r²SCAN run on Hf3NiPt2GaAl2 in Amm2 finished: states at the Fermi level = 0.20 per eV per atom
r²SCAN run on YRu2BC in Cmcm finished: states at the Fermi level = 0.70 per eV per atom
r²SCAN run on Ti3Fe2Ga in P4/mmm finished: states at the Fermi level = 0.42 per eV per atom
r²SCAN run on Zr5Al in P4/mmm finished: states at the Fermi level = 1.08 per eV per atom